Computed values

At the r2SCAN+rVV10 level, platinum pernitride (PtN₂) [Pa-3] (-1% biaxial strain in the (111) plane) shows a calculated min. direct gap of 1.897 eV.